Calculated properties

Formula  System  Theory  Remark  Average Born effective charge of Ti along the a axis [e]  Site-averaged b-axis Born effective charge of titanium [e]  avg. Ti Born effective charge (BEC, cc component) [e]  Average Born effective charge of Hf along the a axis [e]  Site-averaged b-axis Born effective charge of hafnium [e]  avg. Hf Born effective charge (BEC, cc component) [e]
TiO2/HfO2 superlattice (anatase structure, (100) orientation)  2 and 1 cation planes in turn, stress-free, space group Imma, the ideal anatase cell's axes  PBEsol on r2SCAN+rVV10 geometries  not checked against measurements; functionals give different space groups  6.18  6.24  5.65  6.11  5.43  5.15